Computed values

At the HSE06 + SOC level, free holes in CaZn₂F₆ (C2/m) shows a Seebeck coefficient at 300 K (doping 1e+18 per cm³) of 742 μV/K, a Seebeck coefficient at 300 K (doping 1e+19 per cm³) of 544 μV/K, a Seebeck coefficient at 300 K (doping 1e+20 per cm³) of 347 μV/K and a Seebeck coefficient at 300 K (doping 1e+21 per cm³) of 157 μV/K.